DFT (PBEsol) gives SrCaHf2O6 (Pmc21) a CBM effective mass of 0.74 m0.